Calculations on interstitial Rh in amorphous Ta50C25N25 (relaxed from the largest voids, mean over sites) with r2SCAN meta-GGA (remark: not checked against measurements; a learned potential made the glass; the glass settled further at some sites) yield a solution energy (against bulk Rh) of 0.03 eV. Calculations on one HCl molecule in H-free a-SiO_xC_y with 9 at.% C (cell composition Si42C10O64) (at one cell's lowest site, centred 2.96 Å from the nearest atom of the undisturbed glass, closest contact H to O 1.70 Å) with rev-vdW-DF2 on r2SCAN+rVV10 geometries (remark: not checked against measurements; the glass is a bond-switching model; for the intact gas, which may also react with the glass) yield a solution energy (from the free gas, negative if bound) of -0.51 eV. With RPBE on rescaled r2SCAN geometries, we obtain for the C–vacancy complex in Ir in Fm-3m (C next to 5 Ir, including the vacancy's formation, C taken from CH4 with release of H2) (remark: not checked against measurements) a solution energy (without zero-point energy) of 4.37 eV and a solution energy (with zero-point energy from r2SCAN) of 3.84 eV. Calculations on Co replacing Al in V2AlC in P6_3/mmc with optB86b-vdW on r2SCAN geometries (remark: not checked against measurements) yield a solution energy (against bulk Co and bulk Al) of 1.11 eV. With RPBE on rescaled r2SCAN geometries, we obtain for interstitial Cl in CoAl in Pm-3m (most stable site, Cl next to 4 Co and 2 Al, Cl taken from HCl with release of H2) (remark: not checked against measurements; run without spin, though r2SCAN would give the crystal moments; the small cell strains the interstitial, raising its energy) a solution energy (without zero-point energy) of 7.94 eV and a solution energy (with zero-point energy from r2SCAN) of 7.97 eV. With optB86b-vdW on r2SCAN geometries, we obtain for Li replacing Ti in TiN in Fm-3m (remark: not checked against measurements) a solution energy (against bulk Li and bulk Ti) of 1.45 eV. Calculations on one HCl molecule in hydrogenated amorphous silicon carbonitride (SiCN:H) with 39% H (modelled as Si36N22C28H54) (at one cell's lowest site, centred 2.37 Å from the nearest atom of the undisturbed glass, closest contact H to N 2.00 Å) with r2SCAN on r2SCAN+rVV10 geometries (remark: not checked against measurements; the glass is a bond-switching model; for the intact gas, which may also react with the glass) yield a solution energy (from the free gas, negative if bound) of -0.11 eV. With PBE0-D3(BJ) on r2SCAN+rVV10 geometries, we obtain for one triplet O2 molecule in amorphous SiBCN with 8% H (modelled as Si28B24N54C8H10) (at one cell's lowest site, centred 3 Å from the nearest atom of the undisturbed glass, closest contact O to H 2.94 Å) (remark: not checked against measurements; the glass is a bond-switching model; bonds of the glass change; the search can miss sites where the gas takes an electron or reacts; counted from a lower form of the glass) a solution energy (from the free gas, negative if bound) of -0.24 eV. With PBEsol on r2SCAN geometries, we obtain for the Ag interstitial in Nb2N in P-31m (remark: not checked against measurements) a solution energy (against bulk Ag) of 6.73 eV. Calculations on one CH4 molecule in OSG network (SiCOH) of composition Si27C18O45H54 with 1.5 silicon atoms per CH3 group (at one cell's lowest site, centred 2.85 Å from the nearest atom of the undisturbed glass, closest contact H to H 2.64 Å) with r2SCAN+rVV10 (remark: not checked against measurements; the glass is a bond-switching model) yield a solution energy (from the free gas, negative if bound) of -0.24 eV and a zero-point correction to the solution energy of 0.03 eV. With RPBE on r2SCAN geometries, we obtain for Cu replacing Ni in NiSi in Pnma (rich limits set by the pure elements or spontaneous vacancies, ignoring other compounds) (remark: not checked against measurements) a solution energy (Ni-rich, Cu from bulk Cu) of 1.31 eV and a solution energy (Si-rich, Cu from bulk Cu) of 0.38 eV. Calculations on an extra copper atom in amorphous SiO2 with an OH content of one group per six Si atoms (charge +2, Fermi level at mid-gap, mean over cells' lowest sites) with HSE06 on r2SCAN geometries (remark: not checked against measurements; the glass is a bond-switching model) yield a solution energy (against a free Cu atom) of 0.23 eV.